Simulation summary

The reaction N(surface) + 3/2 F2(g) → 3 F(surface) + 1/2 N2(g) on AlN(10-10), with one F on each top Al and one H on each top N, after replacing 6.5 N per nm² by 3 F each (in-plane supercell area: 0.93 nm2) was studied in HSE06//r2SCAN+rVV10 (remark: not checked against measurements; a rebuilt layer, which a real surface needn't reach), where its average ΔE of reaction over the coverage range from zero to the present coverage equals -10.59 eV. The reaction NH3(g) → N(surface) + 3/2 H2(g) on initially clean Al(111) after adsorption of 4.8 N atoms per nm² (in-plane supercell area: 0.83 nm2) was studied in RPBE//r2SCAN+rVV10 (remark: r2SCAN+rVV10 missed its lab check; a rebuilt layer, which a real surface needn't reach), where its average ΔE of reaction over the coverage range from zero to the present coverage equals -0.17 eV. The reaction O(g) → O(surface) on initially bare Ru(10-10), after adsorbing 17.4 O per nm² (0.92 nm² cell) was studied in RPBE//r2SCAN+rVV10 (remark: r2SCAN+rVV10 missed its lab check; a rebuilt layer, which a real surface needn't reach; r2SCAN+rVV10's magnetism here may be an artefact), where its average ΔE of reaction over the coverage range from zero to the present coverage equals -4.48 eV. The reaction 1/2 N2(g) → N(surface) on initially clean Cu(110) after adsorption of 8.4 N atoms per nm² (in-plane supercell area: 0.72 nm2) was studied in r2SCAN+rVV10 (remark: this method missed its lab check; a rebuilt layer, which a real surface needn't reach), where its average ΔE of reaction over the coverage range from zero to the present coverage equals 0.39 eV and its average reaction energy from 5.6 per nm² to this coverage equals 0.39 eV. The reaction HF(g) → HF(surface, split or whole) on hydroxylated anatase TiO2(001), with 4.7 terminal OH per nm², after adsorbing 1.6 HF per nm² (1.28 nm² cell) was studied in rev-vdW-DF2//r2SCAN+rVV10 (remark: not checked against measurements; a rebuilt layer, which a real surface needn't reach), where its average ΔE of reaction over the coverage range from zero to the present coverage equals -1.07 eV and its average reaction energy from 0.8 per nm² to this coverage equals -1.00 eV. The reaction O(surface) + F2(g) → 2 F(surface) + 1/2 O2(g) on initially clean amorphous Al2O3 with 0.9 O atoms per nm² each replaced by 2 F (in-plane supercell area: 1.11 nm2) was studied in HSE06//r2SCAN+rVV10 (remark: not checked against measurements; a rebuilt layer, which a real surface needn't reach; one patch of a glass that a learned potential made; the slab may be too thin), where its average ΔE of reaction over the coverage range from zero to the present coverage equals -6.12 eV. Within HSE06//r2SCAN+rVV10, the reaction NH2(surface) + 1/2 Br2(g) → Br(surface) + 1/2 N2(g) + H2(g) on β-Si3N4(0001) with 6.0 NH2 and 6.0 NH per nm², after replacing 6.0 NH2 per nm² by Br (1.50 nm² cell) (remark: not checked against measurements) is found to have an average ΔE of reaction over the coverage range from zero to the present coverage of 0.32 eV. Within rev-vdW-DF2//r2SCAN+rVV10, the reaction O(surface) + H2S(g) → S(surface) + H2O(g) on initially bare (-111)-oriented monoclinic HfO2 with 6.9 × 10¹⁴ S atoms/cm² incorporated in place of O (in-plane supercell area: 1.31 nm2) (remark: not checked against measurements; a rebuilt layer, which a real surface needn't reach) is found to have an average ΔE of reaction over the coverage range from zero to the present coverage of 0.31 eV and an average reaction energy from 5.3 per nm² to this coverage of 0.70 eV. The reaction H(g) → H(surface) on H adsorbed on clean Si(111)-2×2 (adatom and rest-atom structure), 1.3 atoms/nm² (in-plane supercell area: 1.53 nm2) was studied in HSE06//r2SCAN+rVV10 (remark: r2SCAN+rVV10 missed its lab check on metals), where its average ΔE of reaction over the coverage range from zero to the present coverage equals -3.26 eV. Within r2SCAN+rVV10, the reaction S(surface) + 1/2 Cl2(g) → Cl(surface) + 1/2 S2(g) on 1L MoS2, chlorine-for-sulfur substitution, 11.5 atoms/nm² (in-plane supercell area: 1.40 nm2) (remark: not checked against measurements) is found to have an average ΔE of reaction over the coverage range from zero to the present coverage of 0.90 eV. The reaction HBr(g) → Br(surface) + 1/2 H2(g) on initially bare Si0.5Ge0.5(100), with buckled dimers (p(2×2)), after adsorbing 1.6 Br per nm² (in-plane supercell area: 1.23 nm2) was studied in RPBE//r2SCAN+rVV10 (remark: r2SCAN+rVV10 missed its lab check on metals; one random arrangement of the alloy), where its average ΔE of reaction over the coverage range from zero to the present coverage equals -1.25 eV. Within RPBE//r2SCAN+rVV10, the reaction H2O(g) → O(surface) + H2(g) on initially bare diamond(100), with symmetric dimers (2×1), after adsorbing 4.0 O per nm² (1.01 nm² cell) (remark: r2SCAN+rVV10 missed its lab check on metals; a rebuilt layer, which a real surface needn't reach; its electronic state is in doubt; r2SCAN+rVV10's magnetism here may be an artefact) is found to have an average ΔE of reaction over the coverage range from zero to the present coverage of -0.20 eV.